triclinic Sb₂SeTe₂ (No. 2), 2D form, 1L
functional: DFT-LDA
E_vac − E_VBM: 5.28 eV

(112̄0)-oriented rhombohedral CdInPS surface (No. 160), slab thickness = 4.1 Å
functional: AM05
E_vac − E_VBM: 5.66 eV

(100)-oriented orthorhombic Mg₂Cd₃Se₂Te₃ surface (No. 44), slab thickness = 8.9 Å
functional: r2SCAN+rVV10
remark: doubtful: the cells may differ in a second way, such as a distortion that only some of them made, so their differences needn't come from the stated change
E_vac − E_VBM: 5.76 eV

ScAlO3 (P21/m), (010) surface, 9.7 Å film
functional: HSE12s
E_vac − E_VBM: 6.56 eV

rhombohedral titanium dichloride (No. 160), 2D form, 1L
functional: HSE06+D3(BJ)
E_vac − E_VBM: 4.51 eV

(110)-oriented tetragonal calcium silicon nitride surface (No. 122), slab thickness = 7.4 Å
functional: DFT (r2SCAN)
E_vac − E_VBM: 4.56 eV

(112̄0)-oriented hexagonal LiSrP surface (No. 187), slab thickness = 10.6 Å
functional: DFT (PBEsol)
E_vac − E_VBM: 3.09 eV

MgSn₄ZnO₆, 2D form
functional: r2SCAN+D3(BJ)
remark: doubtful
E_vac − E_VBM: 5.33 eV

(100)-oriented monoclinic BaSrCrO₄ surface (No. 11), slab thickness = 11.1 Å
functional: DFT (r2SCAN)
E_vac − E_VBM: 3.29 eV

(110)-oriented orthorhombic ordered Cs₀.₅Rb₀.₅Au surface (No. 38), slab thickness = 12.1 Å
functional: DFT (r2SCAN)
E_vac − E_VBM: 2.95 eV

KPb2C2O6F (P63/mmc), sheet, 2 layers
functional: vdW-DF-C09
E_vac − E_VBM: 5.12 eV

(110)-oriented tetragonal Al₂SiSe surface (No. 122), slab thickness = 8.0 Å
functional: hybrid DFT (HSE06)
E_vac − E_VBM: 5.47 eV

Rb₂NaRhBr₆, thin (101̄0)-oriented layer, roughly 13 angstroms thick, using the ordered phase's crystallographic axes, outermost rubidium atoms replaced by thallium
functional: sX-LDA
E_vac − E_VBM: 6.98 eV

monoclinic HfSnS₄ (No. 11), 2D form, 2-layer
functional: SCAN
E_vac − E_VBM: 6.90 eV

stetindite (cerium(IV) silicate), (100) face, slab thickness = 10.5 Å
functional: DFT (r2SCAN)
E_vac − E_VBM: 7.35 eV

(100)-oriented tetragonal AgZnPS₄ surface (No. 82), slab thickness = 11.3 Å
functional: DFT (r2SCAN)
E_vac − E_VBM: 6.30 eV

(010)-oriented monoclinic InAl₄As₂Sb₃ surface (No. 8), slab thickness = 8.5 Å
functional: DFT (r2SCAN)
E_vac − E_VBM: 5.22 eV

MgTeMoO₆, 2D form
functional: DFT (PBEsol)
E_vac − E_VBM: 7.94 eV

(100)-oriented tetragonal BaIn₂Te₄ surface (No. 97), slab thickness = 12.7 Å
functional: DFT (PBEsol)
E_vac − E_VBM: 5.36 eV

scheelite-type CaMoO4 (I41/a), (101) surface, 14.2 Å film
functional: vdW-DF2
E_vac − E_VBM: 6.68 eV

(100)-oriented orthorhombic Ag₂SnSTe₂ surface (No. 36), slab thickness = 19.9 Å
functional: DFT (r2SCAN)
E_vac − E_VBM: 5.12 eV

NaLaTiO4 (P4/nmm), (100) surface, 7.5 Å film
functional: AM05
E_vac − E_VBM: 4.84 eV

monoclinic scandium oxyiodide (No. 12), 2D form, 1L
functional: rVV10
E_vac − E_VBM: 5.85 eV

(112̄0)-oriented rhombohedral BeZn₄S₅ surface (No. 160), slab thickness = 3.7 Å
functional: DFT (r2SCAN)
E_vac − E_VBM: 6.52 eV

(110)-oriented orthorhombic Ga₃As₂Sb surface (No. 36), slab thickness = 4.0 Å
functional: HISS+SOC
E_vac − E_VBM: 5.97 eV

(010)-oriented orthorhombic MgCdZnSe₃ surface (No. 44), slab thickness = 8.3 Å
functional: hybrid DFT (HSE06)
E_vac − E_VBM: 6.44 eV

monoclinic HfSn₂S₄Se₂ (No. 12), 2D form, 2-layer
functional: HSE12s
E_vac − E_VBM: 6.73 eV

(001)-oriented monoclinic La₂CrO₆ surface (No. 15), slab thickness = 12.0 Å
functional: hybrid DFT (HSE06)
E_vac − E_VBM: 5.94 eV

(112̄0)-oriented rhombohedral KRhSe₂ surface (No. 160), slab thickness = 5.7 Å
functional: DFT (r2SCAN)
E_vac − E_VBM: 3.61 eV

Cs5AgBr4 (I4/mmm), (110) surface, 14.5 Å film
functional: PBEsol+D3
E_vac − E_VBM: 3.30 eV

(112̄0)-oriented hexagonal RbLuO₂ surface (No. 194), slab thickness = 5.1 Å
functional: DFT (PBEsol)
E_vac − E_VBM: 2.83 eV

trigonal ordered In₀.₅Ga₀.₅Se (No. 156), 2D form, 1L
functional: PBEsol+D3
remark: doubtful
E_vac − E_VBM: 5.82 eV